DFT results

tetragonal N<sub>5</sub>Nb<sub>4</sub> (#87), O interstitial (O<sub>i</sub>)
functional: r²SCAN
volume that one added O atom takes up: 8.7 Å³
change of the cell's net moment with one O atom added: 0.00 μB

rhombohedral As<sub>3</sub>Cd<sub>4</sub>K (#166)
functional: r²SCAN
density: 5.61 g/cm³
energy above competing phases: -26 meV/atom
cohesive energy: 2.07 eV/atom
states at Fermi level: 0.01 per eV per atom

cubic Na<sub>2</sub>NiSr<sub>6</sub> (#225)
functional: r²SCAN+rVV10
formation energy: 0.03 eV/atom

Ni2Te4I (C2/m)
functional: r²SCAN+rVV10
bulk modulus: 30 GPa

tetragonal ordered ZnSn<sub>0.5</sub>Ge<sub>0.5</sub>As<sub>2</sub>(110) slab (#82)
functional: r²SCAN+rVV10
surface energy: 0.82 J/m2

Cs6K7 (P63/mmc)
functional: r²SCAN+rVV10
mean energy of a set of vacancies: 0.34 eV

columbite-type MgV2O6 (Pbcn)
functional: r²SCAN
theoretical band gap: 2.48 eV

rhombohedral Co<sub>4</sub>Ga<sub>3</sub>Pb (#166)
functional: r²SCAN
largest atomic moment: 1.14 μB
magnetisation: 0.00 T
size of the spin polarisation at Fermi level: 0.00 %
lead of parallel spins over the best other order: -10 meV per magnetic atom

Ni3P (I-4)
functional: r²SCAN
formation energy: -0.44 eV/atom
experimental value: formation enthalpy = -50.2 kcal/mol (298 K)

triclinic Cr<sub>8</sub>Cu<sub>7</sub>O<sub>32</sub>Sb (#2)
functional: r²SCAN+U
density: 4.24 g/cm³
energy above competing phases: 44 meV/atom
states at Fermi level: 0.11 per eV per atom

Sr2Pt10H (Cmm2), (110) surface, slab: large
functional: RPBE
adsorption energy of O by RPBE: -0.11 eV

weberite-type Gd<sub>3</sub>NbO<sub>7</sub> (#63), neutral Nb vacancy (VNb)
functional: r²SCAN
change of the net moment by a vacancy: 3 μB

monoclinic Ca<sub>3</sub>HfO<sub>9</sub>Si<sub>2</sub> (#14)
functional: r²SCAN
shear modulus: 60 GPa
Young's modulus: 152 GPa

Sc4AlN3 (P63/mmc), (0001) surface
functional: r²SCAN
surface energy: 1.89 J/m2

monoclinic IrO<sub>6</sub>Sr<sub>2</sub>Ta(111) slab (#12)
functional: r²SCAN
surface energy: 1.69 J/m2

GaTiTaO6 (P42nm)
functional: r²SCAN
depth of the self-trapped electron's level: 1.12 eV
electron self-trapping energy: 0.29 eV
depth of the level of an electron self-trapped on Ta: 0.00 eV

rhombohedral ordered Hf<sub>0.75</sub>Zr<sub>0.25</sub>N(01-18) slab (#166)
functional: r²SCAN
work function: 2.14 eV

orthorhombic IrSiZr (#62)
functional: r²SCAN+rVV10
volume: 15.9 Å³/atom

orthorhombic LaPd<sub>3</sub>Pt<sub>2</sub>(110) slab (#65)
functional: LDA
surface energy: 1.86 J/m2

hexagonal Co<sub>3</sub>Pd (#194), Sc in dilute solid solution
functional: r²SCAN
heat of solution of Sc: -0.53 eV
heat of solution of Sc at saturation: 2.93 eV
change of volume by one atom of Sc: 8.6 Å³

calcium ferrite-type NaO<sub>4</sub>Ti<sub>2</sub>(001) slab
functional: r²SCAN
adsorption energy of H by r2SCAN: -0.19 eV

Ta2MoRe (Fm-3m)
functional: r²SCAN
bulk modulus: 271 GPa

MnNiP (P-62m)
functional: r²SCAN+rVV10
net magnetic moment: 0.00 μB/atom

orthorhombic CeFeB₄ (Pbam)
functional: r²SCAN
volume: 10.1 Å³/atom